| Compound | System | Theory | Remark | Result |
|---|---|---|---|---|
| bare Mo(110) | surface Mo atom (bonded to H and 10 Mo; level with the adsorbate-free surface's top heavy atom; one of 2 alike) beside the adsorbed product of the step AlHMe2 → AlMe2* + H*, coverage 0.89 per nm² | r2SCAN on r2SCAN+rVV10 geometries | the product may have lower forms | Bader charge of Mo (ground state) 0.08 e; Bader charge of Mo (with the core hole, counting its charge) -0.36 e; range of the initial-state Mo 3d5/2 shifts over the like atoms (highest less lowest) 0.11 eV |
| β-Si3N4(0001) terminated with 6.0 NH2 and 6.0 NH groups per nm² | reaction N-H* + [Cu(iPr-amd)]2 → N-Cu2(iPr-amd)* + HiPr-amd (first ligand exchange; iPr-amd = N,N'-diisopropylacetamidinato), computational cell spanning 1.50 nm^2 | r2SCAN+rVV10 | this method missed its lab check on barriers; crowded by its periodic images | activation barrier (from the adsorbed state) 0.89 eV; transition-state energy (relative to the separated reactants) -0.46 eV; reverse barrier (from the adsorbed products) 0.22 eV |